DFT results

[DD-r²SCAN] tetragonal hafnium silicate (I4_1/amd, no. 141), La_Hf–N_O center, most stable geometry for each charge state (remark: the pair may not be bound; not checked against measurements): transition level ε(0/−1) measured from the VBM = 2.86 eV, rate of change with pressure of ET − EV for the (0/-1) level = 0 meV/GPa, pressure coefficient of the (0/-1) transition level relative to the conduction band, as depth below the CBM = 25 meV/GPa
[B2GP-PLYP-D3(BJ)//ωB97X-D3(BJ)] gas-phase dissociation ScCl2(OtBu) → ScCl(OtBu) + Cl (remark: not checked against measurements): energy required to break the bond at T = 0 K = 5.28 eV
[DFT (r2SCAN)] amorphous 3:1:2 indium-gallium-zinc oxide, Ga atom (bonded to 4 O; 3.88 Å from the defect) at an O vacancy with one H 3.6 Å away (charge -1; as H on metal; the missing O was bonded to 3 In and 1 Ga; the metals nearest to the vacant site are Zn at 1.5 Å, Ga at 1.6 Å, In at 2.5 Å, Zn at 2.8 Å and Zn at 3.5 Å) (remark: not checked against measurements; a learned potential made the glass; it may ionize in a larger cell; metals trap two of the electrons, and in HSE06 such forms are almost never as stable as charge +1; without the cell's charged background, about 0.2 eV higher per unit of positive charge; with the core hole its sign may differ): initial-state gallium 1s core-electron binding energy minus its mean value in the film without defects = -0.13 eV, initial-state ΔBE(Ga 1s) vs. the same atom without the defect = -0.13 eV
[r²SCAN with a full core hole] a-GaZnO (Ga:Zn = 2:1), O atom (neighbours Zn at 1.95 Å (which has 4 O), Ga at 2.02 Å (4 O), Zn at 2.05 Å (4 O), Zn at 2.12 Å (4 O); 3.97 Å from the defect) at an O vacancy (charge +2; the missing O was bonded to 3 Ga; nearest metals Ga at 2.5 Å, Ga at 3.3 Å, Zn at 3.3 Å, Zn at 3.4 Å and Ga at 3.5 Å), 1 eV line broadening, absolute energy scale set by the measured peak of ZnO (remark: not checked against measurements; a learned potential made the glass; includes a lasting rearrangement of the glass): cross section at the 1st of 2 maxima in the O K-edge NEXAFS spectrum = 1.56 Mb, oxygen K-edge photoabsorption cross section at peak 2 of 2 = 0.55 Mb
[HSE06 ΔSCF on r²SCAN+rVV10 geometries] bare a-Al2O3 surface, O atom (bonded to H and C, and to Al of the surface) of intact adsorbed acetylacetone (enol), areal coverage of 0.90 per square nanometer (remark: not checked against measurements; one small patch, and a learned potential made the glass; at best metastable, as a reacted form is lower): ΔEB(O 1s) relative to O bonded to H and C in the free Hacac molecule = 0.65 eV
[r²SCAN+rVV10] bilayer of H-MoSTe (S-Mo-Te from the bottom) sliding from AbA BaB to AbA CbC stacking, stacking sequence read from the bottom up, capital letters denote anions: lattice const. (fixed to the 1L value) = 3.350 Å
[DFT (r2SCAN)] an O vacancy with added F near the interface of amorphous La2O3 on amorphous SiO2, 0.5 Å into the amorphous La2O3 from interface 1 (remark: one site in one model; one charge is only metastable; includes a wider rearrangement of the stack; the same calculation in HSE06 missed its lab check): thermodynamic charge-state transition energy (+1/0) measured from the valence band top of amorphous La2O3 = 3.78 eV
[HSE06 on r²SCAN geometries] a-InZnO (In:Zn = 1:2), O atom (of a hydroxyl; neighbours Zn at 2.05 Å (which has 5 O), In at 2.17 Å (6 O), Zn at 2.38 Å (5 O); H at 0.966 Å; 0.97 Å from the defect) at interstitial H (charge -1; as a hydroxyl; nearest metals Zn at 2.5 Å, In at 2.8 Å, Zn at 2.9 Å, Zn at 3.1 Å and In at 3.1 Å) (remark: such values missed their lab check; a learned potential made the glass; it may ionize in a larger cell; metals trap two of the electrons, and in HSE06 such forms are almost never as stable as charge +1): ¹⁷O QCC (C_Q) = -7.24 MHz, electric field gradient asymmetry parameter = 0.23
[PBEsol on r²SCAN+rVV10 geometries] MFM capacitor at 0 V (ferroelectric: Pca21 Hf0.5Zr0.5O2 (111), both electrodes: Pt (111)), 8 cation planes in the ordered alloy film, lattice mismatch taken up by straining the fcc platinum, sharp-interface monodomain model, polarization relative to the cubic fluorite parent (remark: the same calculation in HSE06 missed its lab check; an electrode reconstructed): electron barrier height for polarization directed away from the interface = 2.11 eV, electron barrier Φe at the interface with positive bound polarization charge = 2.09 eV, EF − EV at the interface that the polarisation points away from = 1.91 eV, p-type SBH (polarization into the interface) = 1.93 eV
[HSE06 ΔSCF on r²SCAN+rVV10 geometries] AlN(10-10), with one OH on each top Al and one H on each top N, surface O atom (bonded to Al, and to In of the adsorbate; accepting an H bond from N, accepting an H bond from O; level with the adsorbate-free surface's top heavy atom) beside the adsorbed product of the step O-H* + InMe3 → O-InMe2* + CH4, coverage 1.08 per nm² (remark: its lab check passed, but had no case like this; the surface is metastable, as it has a lower form; the product may have lower forms): EB(O 1s) (adsorbate-free surface E_vac = 0, calibrated to one experimental line) = 534.03 eV
[HSE06-D3(BJ)//r²SCAN+rVV10] clean InN (10-10), reaction N2H4(g) → N2H3* + H* (dissociative adsorption; N2H3 goes to the In atom and H to the N atom) at two top atoms that face each other across a trough (bare In and bare N), in-plane supercell area 1.61 nm² (remark: r2SCAN+rVV10 missed its lab check on barriers): activation energy with respect to the adsorbed reactant = 0.16 eV, ETS relative to separated reactants = -1.65 eV, reverse activation barrier Ea(rev) = 0.74 eV
[r²SCAN+rVV10] H–Si(100)(2×1) with one Si–H bond per dimer atom, band of the N-C stretch of CH2 bonded to C and N (mixed with the C-C stretch of CH3 bonded to C; the lower in wavenumber of 2 such; one mode per cell) at the reacting site after the step Si-H* + Hf(NEtMe)4 → Si-Hf(NEtMe)3* + HNEtMe, 1.2 nm² per periodic cell (remark: the product may have lower forms): vibrational frequency in the harmonic approximation = 876 cm^-1, vibrational wavenumber in the harmonic approximation with hydrogen exchanged for deuterium = 735 cm^-1
[HSE06 on r²SCAN geometries] an extra Co atom in amorphous SrTiO3, charge +3, Fermi level at mid-gap, mean over cells' lowest sites (remark: not checked against measurements; a learned potential made the glass): insertion energy relative to an isolated Co atom = -3.20 eV
[DFT (r2SCAN)] amorphous Ga-Zn oxide (Ga:Zn = 1:5), O atom (bonded to 1 Ga and 2 Zn; to 1 Ga and 3 Zn without the defect; 2.84 Å from the defect) at an O vacancy (charge 0; the missing O was bonded to 1 Ga and 3 Zn; nearest metals Zn at 1.6 Å, Ga at 1.6 Å, Zn at 2.4 Å, Zn at 2.4 Å and Ga at 3.2 Å) (remark: such values missed their lab check; a learned potential made the glass): ¹⁷O QCC (C_Q) = 5.57 MHz, electric field gradient asymmetry parameter = 0.40
[r²SCAN+rVV10] OH-terminated amorphous InGaZnO4 (6.9 OH nm⁻²), loss peak (mostly the Si-H stretch of SiH3 bonded to O; the lower in wavenumber of 2 such) in the infrared difference spectrum (after less before, reacting groups only, field normal to the surface, 20 cm-1 line width) of the step O-SiH3* + H2O → O-SiH2(OH)* + H2 (earlier: SiH3(NiPr2) binds at O-H and loses NiPr2 as HNiPr2), 1.2 nm² per periodic cell (remark: not checked against measurements; one small patch, and a learned potential made the glass; the product may have lower forms): integrated IR intensity of a single line as high as the loss peak, per cell = 30 km/mol
[HSE06 ΔSCF on r²SCAN+rVV10 geometries] surface-hydroxylated anatase TiO2(001) (4.7 OH_t/nm²), C atom (in C2H5O; bonded to 2 H, O and C) of the adsorbed product of the step OH* + EtOH → OEt* + H2O, areal coverage of 0.78 per square nanometer (remark: the real surface's full reconstruction is left out; the product may have lower forms): EB(C 1s) (adsorbate-free surface E_vac = 0, calibrated to one experimental line) = 291.77 eV
[DFT (r2SCAN)] amorphous 1:3:6 indium-gallium-zinc oxide, O atom (bonded to 1 Ga and 2 Zn; 3.43 Å from the defect) at interstitial H (charge -1; as H on metal; nearest metals Zn at 1.7 Å, Zn at 1.7 Å, Zn at 3.1 Å, Zn at 3.1 Å and Zn at 3.3 Å) (remark: not checked against measurements; a learned potential made the glass; usually not the lowest form at this charge; without the cell's charged background, about 0.2 eV higher per unit of positive charge; with the core hole its sign may differ): initial-state oxygen 1s core-electron binding energy minus its mean value in the film without defects = 0.16 eV, initial-state ΔBE(O 1s) vs. the same atom without the defect = 0.00 eV
[ωB97X-D3(BJ)] the gas-phase protolysis SiBr4 + CH3CH2OH → SiBr3OCH2CH3 + HBr: first reactant's reacting Si–Br bond length = 2.18 Å, Si–Br Mayer bond order in the first reactant (reacting bond) = 1.26, Hirshfeld atomic charge on silicon in reactant 1 = 0.25 e, H–O bond length (reacting bond, second reactant) = 0.96 Å, Mayer bond order of the second reactant's reacting hydrogen–oxygen bond = 0.98
[rev-vdW-DF2] N/Ni2Al3(10-11) adlayer system with atomic N on the Al termination, slab cell with a surface area of 1.21 nm²: Φ at 12.4 adsorbates per nm² = 4.10 eV, average net Bader charge on each adsorbate at 12.4 nm^-2 = -2.25 e
[ωB97M(2) with measured sublimation enthalpies] the reaction Ir(hfac)(CO)2(g) + 1/2 BH3(g) → Ir(s) + 1/2 BH2OC(CF3)(CHC(CF3)(O))(g) + 1/2 Hhfac(g) + 2 CO(g), Hhfac: hexafluoroacetylacetone (enol), hfac: hexafluoroacetylacetonate (remark: the same calculation in ωB97M-V missed its lab check): heat of reaction at 298 K (ΔH) = 0.48 eV
[DFT (r2SCAN)] a-InZnO (In:Zn = 1:1), O atom (bonded to 3 In and 1 Zn; 2.89 Å from the defect) at interstitial H (charge -1; as H on metal; nearest metals Zn at 1.6 Å, Zn at 1.6 Å, In at 2.9 Å, In at 2.9 Å and In at 3.2 Å) (remark: not checked against measurements; a learned potential made the glass; usually not the lowest form at this charge; includes a lasting rearrangement of the glass; without the cell's charged background, about 0.2 eV higher per unit of positive charge; with the core hole its sign may differ): initial-state oxygen 1s core-electron binding energy minus its mean value in the film without defects = 0.21 eV, initial-state ΔBE(O 1s) vs. the same atom without the defect = -0.04 eV
[hybrid DFT (HSE06)] gallium nitride, Cd_Ga–Mg_Ga center, N↑ − N↓ equivalent to 2 μB at q = 0 and 1 μB at q = -1 (remark: from an extrapolated curve; such barriers missed their lab check, and real ones can be far lower): classical hole capture barrier at charge -1 from the configuration coordinate diagram = 0.01 eV, ΔEb for h⁺ capture (Marcus), initial charge state -1 = 0.00 eV
[RPBE on r²SCAN geometries] orthorhombic iridium monosilicide (Pnma, no. 62), Ti_Si (remark: not checked against measurements): heat of solution of titanium (references: bulk Ti and bulk Si) = 0.43 eV
[rev-vdW-DF2] reaction AlH(N(CH3)2)2* → AlH(N(CH3)2)* + N(CH3)2* on Al-terminated D023-ZrAl3(110) (remark: this method missed its lab check): transition-state energy relative to the adsorbed reactant = 0.88 eV, TS energy vs. gas-phase reactant = -2.17 eV
[DFT (r2SCAN)] CuAu-I ordered In0.5Ga0.5As, Si_In–H_i center, In and Ga in alternate (001) planes (the real alloy is mostly random), charge 0, Cs symmetry, local vibrational mode: the 4th highest of 5: fraction of the mode's kinetic energy localized on the defect's Si atom = 0.81, fractional contribution to the mode's kinetic energy from the larger contributor of 2 arsenic atoms 2.40 Å from the defect's silicon = 0.09, kinetic energy distribution (KED) fraction for the more weakly contributing of 2 As atoms located 2.40 Å from the defect Si = 0.08, polar angle θ of the displacement relative to c (defect Si) = 89 deg
[DFT (r2SCAN)] SiO2, recoiling O atom, α-quartz structure, bonded to 2 Si, 180-atom cell at 0 K, kicked about 3° off [10-10], 28° from pointing at a bonded neighbour, on a line that passes 0.8 Å from the Si atom 1.4 Å ahead, one trajectory after a recoil of 35.7 eV (remark: not checked against measurements): excess potential energy ΔE_pot over the pristine lattice at the trajectory's highest-energy snapshot = 25.64 eV
[hybrid DFT (HSE06)] an O vacancy with added NH near the interface of amorphous Al2O3 on amorphous SiO2, 1.2 Å into the amorphous Al2O3 from interface 1 (remark: one site in one model; a nearby site is lower; a lower state of another sort isn't counted; includes a wider rearrangement of the stack; a lower structure may be missing; the passivant doesn't stay bonded at the defect; the defect moves or rebonds away from this site; an unsure charge correction; not checked against measurements): energy released on binding a free NH radical with the Fermi level at the top of the amorphous Al2O3 valence band = 2.43 eV
[PBEsol + Landauer transport] S at the (10-13)[1-210] symmetric tilt grain boundary in hcp Ru, substitutional at Ru site, 1.5 solute atoms/nm² (remark: the same calculation in r2SCAN missed its lab check on pure metals' clean boundaries; may not be converged): solute-induced increase in specific grain boundary resistance = 0.079 fΩ m², areal resistance = 0.399 fΩ m², average electron reflection coefficient = 41.2 %, areal Landauer conductance = 1.031 ×10¹⁵ S/m²
[PBEsol at r²SCAN's lattice] zinc oxide, Al_Zn–Na_Zn center, charge 0, C1 symmetry, local vibrational mode: the 3rd highest of 7 (remark: its lab check passed, but had no case like this): vibrational frequency in the harmonic approximation = 654 cm^-1
[DD-PBE0 on HSE06 geometries] rutile germanium dioxide (P4_2/mnm, no. 136), Si_Ge–V_Ge center, defect charge -3, electron spin 1/2, point symmetry ~C1: N↑ − N↓ summed over all Ge atoms = -0.01 electrons, N↑ − N↓ summed over all O atoms = 1.02 electrons, N↑ − N↓ summed over all Si atoms = -0.01 electrons
[LAK ΔSCF on r²SCAN geometries] amorphous In-Ga-Zn oxide (In:Ga:Zn = 5:1:6), O atom (neighbours In at 2.16 Å (which has 5 O), In at 2.16 Å (5 O), In at 2.26 Å (5 O), In at 2.27 Å (6 O); 2.71 Å from the defect) at an O vacancy (charge +2; the missing O was bonded to 3 In; nearest metals In at 2.1 Å, In at 2.3 Å, In at 2.4 Å, In at 3.0 Å and In at 3.2 Å) (remark: not checked against measurements; a learned potential made the glass; without the cell's charged background, about 0.2 eV higher per unit of positive charge): O 1s core-level binding energy shift relative to the O average in the defect-free film = 0.31 eV
[optB86b-vdW on r²SCAN geometries] orthorhombic titanium monosilicide (Pnma, no. 62), vacancy-mediated migration of Mg, substituting for Si, with an Si vacancy partner, cell setting b < c < a (remark: not checked against measurements; an upper bound; activation energies built on it missed their lab check): Em along [010] = 2.80 eV, Em (3D), upper bound = 2.94 eV, peak energy of the highest impurity–vacancy exchange step, measured from the most strongly bound impurity–vacancy pair = 2.15 eV